Calculated properties

initially bare Ir(100), after adsorbing 13.6 Cl per nm² (1.18 nm² cell) was studied in r²SCAN+rVV10 (remark: a rebuilt layer, which a real surface needn't reach; from a provisional projection), where its mean ICOHP of the intact back bonds to Ir before the modification (surface Ir bonded to 1 Cl of the added atoms) equals -1.61 eV and its mean ICOHP of the intact back bonds to Ir after the modification (surface Ir bonded to 1 Cl of the added atoms) equals -1.59 eV.